DFT results

Formula & Case & Method & Remark & Result \\
\hline
bare copper(111) & inhibitor layer of trimethoxy(phenyl)silane (bound by SiPh(OMe)3 → SiC9H13O3* + ½ H2), 1.48 nm² of surface per supercell & RPBE//r2SCAN+rVV10 & r2SCAN+rVV10 missed its lab check on layers' densities and losses; the full layer is unfavourable at 200 °C and 100 Pa; this layer may not form & reaction energy per added molecule (from 1.3 to 2 per nm²) 2.43 eV; reaction energy per added molecule (from 2 to 2.7 per nm²) 2.58 eV \\
(111) face of bare rhodium & ordered monolayer of the phosphonic acid C12H27O3P (R-PO(OH)2 → RPO3H* + ½ H2, R = dodecyl) & rev-vdW-DF2 & not checked against measurements; a small difference, which magnifies errors & reaction energy per added molecule (on going from 3.22 to 4.02 per nm², negative if favourable) -2.4 eV; reaction energy per added molecule (on going from 4.02 to 4.60 per nm², negative if favourable) -2.1 eV \\
pristine TiN(100) & ordered monolayer of the phosphonic acid C8H19O3P (R-PO(OH)2 → RPO3H* + ½ H2, R = octyl) & optB88-vdW on rev-vdW-DF2 geometries & not checked against measurements; a small difference, which magnifies errors & reaction energy per added molecule (on going from 3.20 to 3.74 per nm², negative if favourable) -4.6 eV; reaction energy per added molecule (on going from 3.74 to 4.48 per nm², negative if favourable) -4.3 eV \\
pristine α-Al2O3(0001) & ordered monolayer of the phosphonic acid C2H7O3P (R-PO(OH)2 → RPO3H* + H*, R = ethyl, H* on a surface anion) & rev-vdW-DF2 & not checked against measurements; a small difference, which magnifies errors; at one density or more, protons moved, so the layer isn't quite the equation's product; at one density or more, includes a rearrangement of the surface & reaction energy per added molecule (on going from 2.56 to 3.41 per nm², negative if favourable) -1.5 eV; reaction energy per added molecule (on going from 3.41 to 5.11 per nm², negative if favourable) -3.0 eV \\